PBEsol run on SnMgPAs [I212121] finished: polycrystalline shear wave velocity = 2.438 km/s, elastic Debye temperature θD = 273.8 K
PBEsol run on Sn3Ge3Se2S2Te2 [Cm] finished: polycrystalline shear wave velocity = 2.011 km/s, elastic Debye temperature θD = 228.2 K
r2SCAN run on Cd4As5P3 [P2] finished: polycrystalline shear wave velocity = 2.158 km/s, elastic Debye temperature θD = 247.2 K
PBEsol run on Pb2FeKO6 [R3] (remark: not the ground state) finished: polycrystalline shear wave velocity = 2.033 km/s, elastic Debye temperature θD = 280.2 K
MACE-MPA-0 (machine-learned potential) run on Cu3Sr2BaO6 [C2/m] finished: polycrystalline shear wave velocity = 3.209 km/s, elastic Debye temperature θD = 437.7 K
PBEsol run on Rb3KCu4O4 [Imm2] finished: polycrystalline shear wave velocity = 1.453 km/s, elastic Debye temperature θD = 172.2 K
MACE-MPA-0 (machine-learned potential) run on ZnHg2CdTe2S2 [Amm2] finished: polycrystalline shear wave velocity = 1.507 km/s, elastic Debye temperature θD = 162.4 K
PET-MAD-S 1.6 (machine-learned potential) run on InLuC3N6 [R3c] finished: polycrystalline shear wave velocity = 2.545 km/s, elastic Debye temperature θD = 347.1 K
PET-OMAD-S (machine-learned potential) run on Bi3In4Sb [P-43m] finished: polycrystalline shear wave velocity = 1.565 km/s, elastic Debye temperature θD = 156.3 K
PBEsol run on PbSnBeMgP2As2 [P1] finished: polycrystalline shear wave velocity = 2.432 km/s, elastic Debye temperature θD = 280.7 K
PBEsol run on AgTlSnCl3F3 [P1] finished: polycrystalline shear wave velocity = 0.924 km/s, elastic Debye temperature θD = 107.0 K
HSE06 run on AlInTiSc [I4/mmm] finished: polycrystalline shear wave velocity = 3.403 km/s, elastic Debye temperature θD = 416.9 K
PET-MAD-S 1.6 (machine-learned potential) run on Sr4PoS3 [Pm-3m] finished: polycrystalline shear wave velocity = 2.642 km/s, elastic Debye temperature θD = 278.3 K
rigid-ion Morse (force field) run on Mg3Zn3GeO8 [C2/m] finished: polycrystalline shear wave velocity = 4.132 km/s, elastic Debye temperature θD = 636.1 K
SevenNet-l3i5 (machine-learned potential) run on CsRbOsO2F4 [Cm] finished: polycrystalline shear wave velocity = 1.174 km/s, elastic Debye temperature θD = 146.9 K
PET-OMAD-S (machine-learned potential) run on Y2SbAs [P4/mmm] finished: polycrystalline shear wave velocity = 2.627 km/s, elastic Debye temperature θD = 293.0 K